- In-P bond oxidation in an aqueous medium with H<sub>2</sub>O<sub>2</sub> as the oxidizing agent (InP represented by an In(OH)<sub>2</sub>(H<sub>2</sub>O)-PH<sub>2</sub> cluster), 4 further explicit waters, etchant at 1 mol/L, an alternative to the lowest path found, multistep oxidation: PBE0-D3(BJ)/SMD//B3LYP-D4 (remark: this method missed its lab check; the metal has fewer neighbors than in many solids, so may react far more easily than its film; the metal may hold too few waters; ωB97M-V's barriers on metals are below measured ones) ΔG‡ at 25 °C (maximum rise in G from the reactants or any prior minimum) 101.0 kJ/mol
- indium gallium oxide (amorphous, 1 In per 1 Ga), O atom (bonded to 2 In and 1 Ga; 2.94 Å from the defect) at interstitial H (charge -1; as a hydroxyl; nearest metals Ga at 2.3 Å, Ga at 2.5 Å, In at 2.6 Å, Ga at 2.6 Å and In at 2.9 Å): r2SCAN meta-GGA (remark: not checked against measurements; a learned potential made the glass; metals trap two of the electrons, and in HSE06 such forms are almost never as stable as charge +1; includes a lasting rearrangement of the glass; without the cell's charged background, about 0.2 eV higher per unit of positive charge; with the core hole its sign may differ) initial-state O 1s binding energy relative to the average for oxygen in the defect-free film -0.30 eV, defect-induced initial-state shift in the O 1s binding energy of the same atom -0.54 eV